crystal  case  method  remark  result
Si(111), with one H on each top Si atom  etch step (*Si)SiH3 + H2O(g) → *SiH + SiH3(OH)(g) (H2O breaking the last Si-Si back bond), 1.15 nm² cell  r2SCAN+rVV10  -  zero-point energy correction to the activation barrier, relative to the adsorbed state 0.00 eV; difference in zero-point vibrational energy between the transition state and the separated reactants 0.04 eV; zero-point vibrational energy correction to the adsorption energy before reaction 0.03 eV; ZPVE correction to ΔE_rxn (separated products relative to separated reactants) -0.01 eV
a-SiO₂ surface, OH coverage 4.1 nm⁻²  reaction O-Si(nPr)Cl2* + H2O → O-Si(nPr)Cl(OH)* + HCl (co-reactant's ligand exchange; following O-H* + Si(nPr)Cl3 → O-Si(nPr)Cl2* + HCl; the grafted Si is bonded to one O of the surface), A = 1.45 nm² per surface cell  r2SCAN+rVV10  one patch of a glass that a learned potential made  ΔZPE‡ (transition state minus adsorbed state) 0.01 eV; change in the transition-state energy on including ZPE, versus separated reactants 0.12 eV; ΔE_ZPE of adsorption, prior to reaction 0.11 eV; ZPE(separated products) − ZPE(separated reactants) -0.04 eV